With DFT-r2SCAN, we obtain for S at the Σ5 (310)[001] symmetric tilt grain boundary in fcc Ir (most stable interstitial site, one solute atom per 0.94 nm²) (remark: this method missed its lab check) a segregation energy relative to a substitutional site in bulk Ir (negative = favorable segregation) of -2.06 eV.
Calculations on the etch step (*Si)2(*SiF)Si• + PF5(g) → (*Si)2(*SiF)SiF + PF4(g) (the dangling bond taking F from PF5) on (2×1)-reconstructed Si(100) carrying one F on every dimer atom (surface area of 1.18 nm² per cell) with rev-vdW-DF2//r²SCAN+rVV10 (remark: r2SCAN+rVV10 missed its lab check on barriers; includes a rearrangement after desorption; its electronic state is in doubt; semilocal DFT tends to lower or remove radicals' barriers; the path was followed in a higher electronic state) yield an overall activation energy with desorption included, taken as the largest climb from any state to a later one of 0.59 eV.
With rev-vdW-DF2 on r²SCAN+rVV10 geometries, we obtain for one Cl2 molecule in organosilicate glass (SiCOH) with two methyl groups to three Si (modelled as Si27C18O45H54) (at one cell's bottleneck, centred 1.96 Å from the nearest atom of the undisturbed glass, closest contact Cl to H 2.62 Å) (remark: not checked against measurements; the glass is a bond-switching model; for the intact gas, which may also react with the glass; a lower path may be missing) a permeation barrier (highest point on the lowest-barrier path through the glass, relative to the free gas) of 0.24 eV and a diffusion barrier (highest point on the lowest-barrier path through the glass, relative to the lowest-energy site) of 0.66 eV.
With ωB97M-V//ωB97X-D3(BJ), we obtain for gaseous CH2Ph (name: benzyl radical) an adiabatic ionization energy of 7.17 eV and an adiabatic electron affinity (EA_a) of 0.87 eV.
Calculations on 2,2,6,6-tetramethyl-3,5-heptanedione (enol) adsorbed on bare β-Mo2N(001) (coverage 0.69 per nm², intact) with vdW-DF2 (remark: the surface is metastable, as it has a lower form) yield a shortest bond from adsorbate O to surface Mo of 2.12 Å.
With ωB97M-V//ωB97X-D3(BJ), we obtain for the gas-phase ligand exchange Si(CH3)3(N(CH3)2) + SiH2Cl2 → SiCl(CH3)3 + SiH2ClN(CH3)2 an Eckart tunneling coefficient of the highest-lying transition state at 100 °C of 1, an Eckart tunneling coefficient of the highest-lying transition state at 200 °C of 1, an Eckart tunneling coefficient of the highest-lying transition state at 300 °C of 1 and an Eckart tunneling coefficient of the highest-lying transition state at 400 °C of 1.
Calculations on an m-ZrO2 (011) slab in vacuum (P21/c, 8 cation layers) (with 1 adsorbed HF per face in a 38 Å² surface unit cell) with r²SCAN+rVV10 (remark: not checked against measurements) yield a cation-plane spacing d(1–2), numbered from the outermost plane, mean of top and bottom of 1.427 Å, a cation-plane spacing d(2–3), numbered from the outermost plane, mean of top and bottom of 2.207 Å, a cation-plane spacing d(3–4), numbered from the outermost plane, mean of top and bottom of 1.533 Å and a cation-plane spacing d(4–5), numbered from the outermost plane, mean of top and bottom of 2.166 Å.
Calculations on the reaction SiH4(g) → SiH3* + H* (dissociative adsorption; SiH3 goes to the N atom and H to the Al atom) at two bonded surface atoms (bare Al and bare N) on adsorbate-free AlN(11-20) (A = 1.07 nm² per surface cell) with HSE06-D3(BJ)//r²SCAN+rVV10 (remark: not checked against measurements) yield an adsorption energy prior to reaction, negative for binding of -1.04 eV and an energy of the product relative to the separated reactants of -1.92 eV.
Calculations on an interstitial O2 molecule in amorphous In-Ga-Zn oxide (In:Ga:Zn = 1:4:1) (at a site beside a void where it rests at charge 0 as a triplet O2 molecule, with O bonded to no metal, and O bonded to no metal) with DD-PBE0 (remark: a learned potential made the glass; not checked against measurements, and a related check on crystals missed; one site in one model) yield an E_CBM - E(0/2−) of 1.28 eV, an E_CBM - E(0/−) of 1.45 eV and an E_CBM - E(−/2−) of 1.11 eV.
Calculations on an O atom (bonded to 1 In and 2 Ga; 3.43 Å from the defect) at interstitial H (charge +1; as a hydroxyl; nearest metals In at 2.4 Å, Ga at 2.7 Å, In at 2.7 Å, In at 2.8 Å and In at 2.9 Å) in amorphous In-Ga oxide (In:Ga = 3:1) with DFT-r2SCAN (remark: such values missed their lab check; a learned potential made the glass) yield a ¹⁷O quadrupolar coupling constant C_Q of 3.22 MHz and an asymmetry parameter of the nuclear quadrupole interaction of 0.77.
Calculations on randomly distributed O interstitials in hexagonal NbSi2 (niobium disilicide) (#180) (3.2 defects per 100 lattice sites, static lattice, directionally averaged) with r²SCAN + Kubo-Greenwood on PBEsol geometries (remark: not checked against measurements) yield an electrical resistivity in the T → 0 limit of 114 micro-ohm cm and a ρ_res/c (c = defect concentration) of 36 μΩ cm per % of sites.
With B3LYP-D4/C-PCM with no outer waters, we obtain for the [In(CH5N)(H2O)5]³⁺ complex in water (octahedral, singlet, ligand bound by 1 amine N; ligand, in any protonation state: methylamine) a length of the O–H bond to the most positive H atom of 0.974 Å, a vibrational zero-point energy of 503.7 kJ/mol and a CN_In of 6.
With BEEF-vdW on rescaled rev-vdW-DF2 geometries, we obtain for W in place of one Al atom 2.2 Å below the Al/Ir-terminated IrAl(110) surface (remark: the same calculation in rev-vdW-DF2 missed its lab check on pure metals) an energy to replace one aluminum atom with tungsten using the elemental solids as reservoirs of 2.36 eV and an energy change on moving the impurity to this site from an equivalent site 4.4 Å below the surface of -0.93 eV.
With ωB97M-V/SMD//B3LYP-D4, we obtain for the intermediate in the aqueous cleavage of the Si-O bond of Si(OH)3-OAl(OH)2(H2O) (a cluster model of a silicate of Al) by F⁻ (3 further explicit waters, etchant at 1 mol/L, associative path; at this point: adduct) a Wiberg bond order (WBO) of the silicon–oxygen bond to the leaving group of 0.43, a central Si atomic charge (IAO) of 1.92 e, an IAO partial charge of the leaving oxygen atom of -0.88 e and a bond order (Wiberg) of the new Si–F linkage of 0.49.
With DD-PBE0 on HSE06 geometries, we obtain for the hydrogen–magnesium complex (H_i–Mg_Ga) in β-gallium oxide (charge +1, spin 1/2, on the Ga site with 6 O at a mean 2.00 Å, about C1 symmetry, nucleus: Ga with 6 O at 1.93 to 2.11 Å, 2.11 Å from the atom with the most spin) (remark: the isotropic part lacks core polarization) an A_iso(⁶⁹Ga) of -37.7 MHz and an axial hyperfine coupling constant b of ⁶⁹Ga (with A∥ = a + 2b) of -0.34 MHz.
With HSE06-D3(BJ)//r²SCAN+rVV10, we obtain for the reaction O-H* + Ta(NMe2)5 → O-Ta(NMe2)4* + HNMe2 (first ligand exchange) on hydroxylated α-cristobalite SiO2(101) with 4.9 single silanols per nm² (A = 1.63 nm² per surface cell) (remark: not checked against measurements) an adsorption energy prior to reaction, negative for binding of -0.96 eV, a reaction energy with both reactants and products at infinite separation of -1.27 eV, a reaction energy at the most stable site found, from separated reactants to separated products of -1.66 eV, a reaction energy to the adsorbed product state, referenced to the separated reactants, before desorption of -1.87 eV and a desorption energy of the gas-phase product of 0.60 eV.